B2GP-PLYP-D3(BJ)//ωB97X-D3(BJ) gives dissociative electron ionisation of an isolated ReOBr molecule into ReBr⁺, atomic oxygen and 2 outgoing electrons (remark: not checked against measurements; includes a large, rough spin-orbit shift) a 0 K thermochemical threshold energy of 14.60 eV.
CCSD(T)//ωB97X-D3(BJ) gives the electron-induced dipolar dissociation of gaseous RuCl2Br2 into Cl⁻ and RuClBr2⁺ (remark: not checked against measurements; some of this molecule's thresholds have a large triples correction; a ground state's spin is unsure) a 0 K thermochemical threshold energy of 8.11 eV.